Calculated properties

Formula; Symmetry; Method; Result
TiTa₂W₃; P4/mmm; r2SCAN; "states at the Fermi level per eV per atom of its element (Ti 3d) 1.10; states at the Fermi level per eV per atom of its element (Ta 5d) 0.59; states at the Fermi level per eV per atom of its element (W 5d) 1.03"
LaY8; Fmm2; r2SCAN; "states at the Fermi level per eV per atom of its element (La 5d) 1.00; states at the Fermi level per eV per atom of its element (La 4f) 0.096; states at the Fermi level per eV per atom of its element (Y 4d) 0.82"
Pt₁₅CuZn₄; P4/mmm; r2SCAN; "states at the Fermi level per eV per atom of its element (Pt 5d) 0.85; states at the Fermi level per eV per atom of its element (Cu 3d) 0.27; states at the Fermi level per eV per atom of its element (Zn 3d) 0.017"
SrMg₂Pd₂; I4/mmm; r2SCAN; "states at the Fermi level per eV per atom of its element (Sr 4d) 0.38; states at the Fermi level per eV per atom of its element (Pd 4d) 0.11"